Calculated properties

Q: What does r2SCAN with HSE06 band edges give for the Mo interstitial in ferroelectric NbLiO3 (R3c) (remark: a lower state may be missing; an unsure finite-size correction; a charge may not be stable; the guest may have taken a host atom's site)?
A: The zero-phonon line energy E_ZPL for capture of a hole by the defect with charge +5 is 2.69 eV, the Franck-Condon shift dFC for capture of a hole by a center of charge +5 is 1.09 eV, the average phonon energy for hole capture in charge state +5 is 73 meV, the lower-bound Huang-Rhys factor for capture of a hole by the defect with charge +5 is 14.8, the classical hole capture barrier (q = +5) is 0.59 eV and the PL FWHM (300 K, hole capture, initial charge +5) is 0.71 eV.

Task: estimate the r2SCAN+rVV10 result for wurtzite AlN with In on 16.7% of the cation sites, with the dopants filling whole columns along c (stress-free, Al40In8N48 cell, single domain) (remark: not checked against measurements).
Answer: elastic constant C11 367 GPa, elastic constant C12 137 GPa, elastic constant C13 106 GPa, elastic constant C33 360 GPa and elastic constant C44 106 GPa

Q: What does r2SCAN+rVV10 give for initially bare (100)-oriented MgO after a surface uptake of 11.4 × 10¹⁴ HCl/cm² (1.41 nm² surface cell) (remark: a rebuilt layer, which a real surface needn't reach)?
A: The energy of the highest occupied electronic state in the slab's upper half, with the vacuum level at zero is -8.47 eV and the E_LUMO − E_vac for the upper half of the slab is -2.98 eV.

Q: What does r2SCAN-D4//ωB97X-D3(BJ) give for gaseous RhCp(chd) (name: (1,3-cyclohexadiene)(cyclopentadienyl)rhodium) (remark: not checked against measurements; the ion is at best metastable)?
A: The AEA (anion rearranges) is -0.26 eV and the vertical detachment energy of the isomerized anion is 1.46 eV.

Task: estimate the PBE0-D3(BJ)//ωB97X-D3(BJ) result for the gas-phase dissociative ionization e⁻ + WCl5(AsH3) → WCl4(AsH3) + Cl⁺ + 2 e⁻ (remark: not checked against measurements).
Answer: 0 K thermochemical limit for the reaction 15.64 eV

Q: What does r2SCAN+rVV10 give for the reaction Si-O + HF → Si-F + H-O of one molecule with one Si-O bond in SiOCN (amorphous, 11 at% H, model formula Si40O40N18C10H14) (at one 1.63 Å bond picked as typical, with the attacked Si bonded to 2 O, 1 N and 1 C, and the leaving O to 2 Si at an angle of 126° to the bond, with the molecule beside it, before it reacts) (remark: the glass is a bond-switching model)?
A: The leaving-group distance d(Si–O_lg) at the attacked Si is 1.63 angstrom, the interatomic distance from the attacked Si center to the F of the reacting molecule is 4.05 angstrom, the distance of the transferred hydrogen atom from the molecule's fluorine atom is 0.98 angstrom and the O···H distance (leaving atom to transferred atom) is 2.96 angstrom.

Q: What does RPBE//rev-vdW-DF2 give for the reaction cyclo[CH(SiI)CHCHCHCH]* → (Cp)* + SiI* on Co/Si-terminated CoSi(100)?
A: The activation energy from the adsorbed reactant is 0.70 eV.

Q: What does ωB97X-D3(BJ) give for the saddle point for the gas-phase SiCl4 + Al(C2H5)3 → SiCl3CH2CH3 + Al(C2H5)2Cl ligand-exchange reaction (on the S = 0 spin surface)?
A: The magnitude of the imaginary wavenumber is 181 1/cm and the q_Hirshfeld (first reactant fragment) is 0.05 e.

Task: estimate the GGA-PBEsol result for randomly placed interstitial N atoms in RuAl (Pm-3m) (2.8 per 100 lattice sites).
Answer: minimum N–N nearest-neighbor distance 3.00 angstrom, shortest N–Al distance 1.81 angstrom, shortest N–Ru distance 2.05 angstrom, minimum Al–Al nearest-neighbor distance 2.48 angstrom, shortest Al–Ru distance 2.42 angstrom and minimum Ru–Ru nearest-neighbor distance 2.90 angstrom

Q: What does PBE0-D3(BJ)//ωB97X-D3(BJ) give for the gas-phase dissociative electron attachment e⁻ + WOBr2 → WBr2 + O⁻ (remark: not checked against measurements; a ground state's spin is unsure)?
A: The 0 K thermochemical limit for the reaction is 6.12 eV.

Task: estimate the rev-vdW-DF2 result for the surface reaction SiN(CH3)2* + H* → HN(CH3)2* + Si* on the Si-terminated tetragonal WSi2(112) surface (remark: not checked against measurements).
Answer: reaction energy E_rxn, non-interacting separate adsorbates 0.04 eV

Task: estimate the transition-state theory on ωB97M-V//r2SCAN+rVV10 result for the reaction N-H* + HfCl4 → N-HfCl3* + HCl at a full inhibitor layer of pivalic acid (bound by tBuCOOH + NH2* → C5H9O2* + NH3; 3.4 per nm²) on amorphous Si3N4 with 4.3 NH2 and 4.3 NH per nm² (1.16 nm² cell, gas at 10 Pa) (remark: not checked against measurements; from a constrained structure, not a true saddle; its edge-sharing tetrahedra may be unusually reactive; one patch of a glass that a learned potential made; the final products' energy is unknown; the slab has a lower form; with estimated vibrations).
Answer: log10 of the net turnover frequency in s⁻¹ at 150 °C, neglecting competing reactions -34.8, log10 of the net turnover frequency in s⁻¹ at 250 °C, neglecting competing reactions -28.5 and log10 of the net turnover frequency in s⁻¹ at 350 °C, neglecting competing reactions -24.2

Task: estimate the CCSD(T)//ωB97X-D3(BJ) result for the dissociation of gaseous B(SiH3) into B and SiH3 (remark: not checked against measurements; a structure keeps a stray imaginary mode).
Answer: 0 K bond dissociation energy 2.52 eV

Task: estimate the r2SCAN+rVV10 result for single Mo atom on freestanding 1T-ZrS2 monolayer with one S vacancy in the top S layer (adsorbed from above, 47-atom sheet supercell).
Answer: HOMO energy referenced to vacuum at the atom-bearing face -5.52 eV and LUMO energy relative to the vacuum level on the atom's side -4.81 eV

Task: estimate the r2SCAN ΔSCF on HSE06 geometries result for the mean line of the regular O atoms inside the amorphous SiO2 on the channel's lower face in a stack of HfO2/SiO2 dielectric stack on the (001) surface of Si0.75Ge0.25 constrained in plane to the Si lattice constant (remark: one small model of the interface; the alloy is an ordered stand-in; includes this model's interface dipole).
Answer: O 1s core-level shift relative to the mean binding energy inside the amorphous SiO2 on the channel's top face 0.04 eV

Task: estimate the r2SCAN-D4//ωB97X-D3(BJ) result for the unimolecular gas-phase decomposition of Si(SiH3)Cl to SiCl + SiH3 (remark: not checked against measurements).
Answer: 0 K bond dissociation energy 2.25 eV

Task: estimate the r2SCAN+rVV10//rev-vdW-DF2 result for Si-terminated HfSi(210) (unit cell with b < c < a) with an adsorbed layer of CH3O (surface cell area 1.07 nm²) (remark: not checked against measurements).
Answer: mean energy of formation per adspecies at a surface density of 0.9 nm⁻², relative to CH4(g), H2O(g) and H2(g) -0.28 eV, mean energy of formation per adspecies at a surface density of 1.9 nm⁻², relative to CH4(g), H2O(g) and H2(g) -0.29 eV, mean energy of formation per adspecies at a surface density of 3.7 nm⁻², relative to CH4(g), H2O(g) and H2(g) -0.25 eV, mean energy of formation per adspecies at a surface density of 5.6 nm⁻², relative to CH4(g), H2O(g) and H2(g) -0.08 eV and mean energy of formation per adspecies at a surface density of 7.5 nm⁻², relative to CH4(g), H2O(g) and H2(g) 0.02 eV

Q: What does HSE06 give for Be12Pd (I4/mmm) (DFT-r2SCAN optimised crystal structure)?
A: The ρλ along the a axis at constant λ is 26.1 ×10⁻¹⁶ Ω m², the ρ₀λ product along c (constant mean free path approximation) is 16.6 ×10⁻¹⁶ Ω m² and the constant-mean-free-path ρλ (harmonic mean over the three principal axes) is 21.9 ×10⁻¹⁶ Ω m².

Task: estimate the r2SCAN+rVV10 result for the etch step *HfF + HF(g) → *HfF-F + H (on 1 O) (HF splitting its H-F bond; once the site has reacted with 1 HF) on bare amorphous HfO2 (1.19 nm² cell) (remark: not checked against measurements; one patch of a glass that a learned potential made).
Answer: activation energy from the adsorbed state 0.35 eV, energy of the TS referenced to the separated reactants -0.26 eV and activation energy of the reverse reaction 0.29 eV

Q: What does LAK + Boltzmann transport with a constant mean free path give for CrB-type HfAl (Cmcm) (r2SCAN structure, axes a < c < b) (remark: the same calculation in r2SCAN missed its lab check; so anisotropic that a polycrystal's value can lie far from the mean)?
A: The ordinary Hall coefficient R0 at 295 K in a weak field parallel to a (negative for electron-like carriers) is 11.9 ×10⁻¹⁰ m³/C, the ordinary RH at 295 K (H ∥ b, low-field limit, negative if electron-like) is 1.18 ×10⁻¹⁰ m³/C, the weak-field ordinary Hall constant at 295 K for a c-axis field (positive if hole-like) is 2.06 ×10⁻¹⁰ m³/C and the orientationally averaged weak-field ordinary Hall coefficient at 295 K is 5.04 ×10⁻¹⁰ m³/C.

Q: What does PBE0-D3(BJ) give for the gas-phase reaction HCOOH → COOH + H (remark: not checked against measurements)?
A: The enthalpy change for the reaction at 298 K is 398.0 kJ mol⁻¹ and the reaction entropy at 298 K and 1 bar is 118 J/(mol K).

Q: What does r2SCAN+rVV10 with PBEsol's Born charges and ε∞ give for a (111)-oriented SrTiO3/BaTiO3 perovskite superlattice (repeat unit of 1 + 1 cation layers, cell fully relaxed in R3m, pseudocubic a, b, c from shortest to longest, fixed-cell monodomain response at 0 K) (remark: this method missed its lab check; the cell is polar, so this may be a frozen ferroelectric's response; omits the quantum motion that keeps real SrTiO3 non-polar)?
A: The mean out-of-plane relative permittivity over a field sweep of ±1 MV cm⁻¹ is 65.5, the polarization induced by 1 MV/cm (normal to the layers, in the stiffer sense) is 4.59 μC/cm², the energy density stored at 1 MV/cm (normal to the layers, in the stiffer sense) is 2.19 J/cm³, the polarization induced by 1 MV/cm (normal to the layers, in the softer sense) is 6.84 μC/cm² and the energy density stored at 1 MV/cm (normal to the layers, in the softer sense) is 3.76 J/cm³.

Q: What does HSE06 give for an O vacancy near the interface of orthorhombic Hf0.5Zr0.5O2(100) on amorphous SiO2 (3.0 Å into the orthorhombic Hf0.5Zr0.5O2 from interface 1, at a site bonded to 2 Hf + 2 Zr) (remark: one site in one model; this method missed its lab check; includes rebonding)?
A: The vertical level above valence band of orthorhombic Hf0.5Zr0.5O2 (charge -1 to -2) is 5.93 eV, the reorganisation energy released in charge state -2 after vertical charge transition from -1 is 0.75 eV, the vertical level above valence band of orthorhombic Hf0.5Zr0.5O2 (charge -2 to -1) is 4.22 eV, the reorganisation energy released in charge state -1 after vertical charge transition from -2 is 0.95 eV and the ΔQ = (Σ mi ΔR_i²)^½ between charge states -1 and -2 is 3.8 amu^½ Å.

Task: estimate the ωB97M-V/C-PCM//B3LYP-D4 result for the formation of SiH3(OH) and GeBr(OH)3 from HBr and Ge(OH)3(OSiH3) in aqueous solution (un-ionized molecules at 1 M in pure water, without explicit solvation) (remark: checked against only a few measurements).
Answer: ΔG_rxn at 25 °C -24.3 kJ mol⁻¹